* Cs2GeP2 [Ibam, #72], (100) in-plane biaxial strain of -3.6%: r2SCAN+SOC energy relative to the unstrained cell 16.37 meV/atom, mean in-plane stress, positive in tension -2.153 GPa
* β-Ga2O3 [C2/m], +3% biaxial strain in the (010) plane, other dimensions held: PET-OMAD-S (machine-learned potential) energy relative to the unstrained cell 21.91 meV/atom, mean in-plane stress, positive in tension 10.35 GPa
* Ca2V2O7 [P-1], +2% biaxial strain in the (001) plane, other dimensions held: DFT-r2SCAN energy relative to the unstrained cell 6.788 meV/atom, mean in-plane stress, positive in tension 3.972 GPa
* YScIn2N4 [P4mm], -2% uniaxial strain along [001]: DFT-PBEsol energy relative to the unstrained cell 3.880 meV/atom, uniaxial stress, positive in tension -5.005 GPa
* HgBe3S2Se2 [Pmm2, #25], (001) in-plane biaxial strain of -0.8%: SCAN+rVV10 energy relative to the unstrained cell 1.038 meV/atom, mean in-plane stress, positive in tension -1.000 GPa
* LuScAu2O6 [P2/m, #10], (100) in-plane biaxial strain of +4.5%: PET-MAD-S 1.6 (machine-learned potential) energy relative to the unstrained cell 54.09 meV/atom, mean in-plane stress, positive in tension 13.47 GPa
* Pd3Au [I4/mmm], -1.5% biaxial strain in the (100) plane: EAM (force field) energy relative to the unstrained cell 2.840 meV/atom, mean in-plane stress, positive in tension -2.088 GPa
* Cs3RbCu2P2 [Pm], -2.4% biaxial strain in the (100) plane: SevenNet-l3i5 (machine-learned potential) (remark: doubtful: it relaxed to a cell whose proportions differ from the given one's by over 8%) energy relative to the unstrained cell 2.079 meV/atom, mean in-plane stress, positive in tension -0.391 GPa
* CsRbLi2Zn2O4 [C222], +1% uniaxial strain along [001]: DFT-r2SCAN energy relative to the unstrained cell 0.529 meV/atom, uniaxial stress, positive in tension 1.158 GPa
* BaPdGe3 [I4mm, #107], uniaxial ε_[110] = -3%, ε⊥ = 0: SevenNet-l3i5 (machine-learned potential) energy relative to the unstrained cell 5.313 meV/atom, uniaxial stress, positive in tension -2.605 GPa
* delafossite AgInO2 [R-3m], +0.8% biaxial strain in the (11-20) plane: DFT-r2SCAN energy relative to the unstrained cell 1.448 meV/atom, mean in-plane stress, positive in tension 2.100 GPa
* nickel orthosilicate [Fd-3m, #227], (110) in-plane biaxial strain of -1.6%: rigid-ion Morse (force field) energy relative to the unstrained cell 6.045 meV/atom, mean in-plane stress, positive in tension -6.519 GPa
* scheelite-type barium molybdate [I41/a, #88], (001) in-plane biaxial strain of -1.5%: vdW-DF3-opt1 energy relative to the unstrained cell 2.777 meV/atom, mean in-plane stress, positive in tension -1.744 GPa
* NaBiHf2O6 [Imm2], +2% uniaxial strain along [001], other dimensions held: DFT-PBEsol energy relative to the unstrained cell 3.690 meV/atom, uniaxial stress, positive in tension 4.332 GPa
* Mn2NiPt9 [P-3m1, #164], (0001) in-plane biaxial strain of +2.4%: DFT-HSE06 (remark: doubtful) energy relative to the unstrained cell 18.04 meV/atom, mean in-plane stress, positive in tension 7.686 GPa
* As2SSe2 [R-3m], +3% biaxial strain in the (0001) plane, other dimensions held: rVV10 energy relative to the unstrained cell 16.78 meV/atom, mean in-plane stress, positive in tension 3.665 GPa
* FrLuSe2 [R-3m, #166], (10-10) in-plane biaxial strain of +0.8%: DFT-PBEsol energy relative to the unstrained cell 1.018 meV/atom, mean in-plane stress, positive in tension 0.658 GPa
* HfSc3Ta4Ga4 [I4mm, #107], -4.5% uniaxial deformation along [100]: SevenNet-0 (machine-learned potential) energy relative to the unstrained cell 0.729 meV/atom, uniaxial stress, positive in tension -1.891 GPa
* MgCu2SiS4 [I-42m, #121], (001) in-plane biaxial strain of +2.25%: DFT (LDA) energy relative to the unstrained cell 5.418 meV/atom, mean in-plane stress, positive in tension 2.201 GPa
* magnesium cyanamide [R-3m, #166], +0.75% [11-20]/[1-100] shear strain: PET-OMat-S (machine-learned potential) energy relative to the unstrained cell 0.091 meV/atom, shear stress 0.357 GPa
* HfZrS3Se [Pm, #6], +1% uniaxial deformation along [001]: r2SCAN+D3(BJ) energy relative to the unstrained cell 0.951 meV/atom, uniaxial stress, positive in tension 1.303 GPa
* Na2YBiTe4 [P2/m, #10], (100) in-plane biaxial strain of -1%: DFT-r2SCAN energy relative to the unstrained cell 1.114 meV/atom, mean in-plane stress, positive in tension -0.557 GPa
* RbF2 [I4/mmm, #139], +1% uniaxial deformation along [100]: SevenNet-l3i5 (machine-learned potential) energy relative to the unstrained cell 0.198 meV/atom, uniaxial stress, positive in tension 0.316 GPa
* Al5As4Sb [I-4m2], +0.5% uniaxial strain along [001]: DFT-r2SCAN energy relative to the unstrained cell 0.140 meV/atom, uniaxial stress, positive in tension 0.380 GPa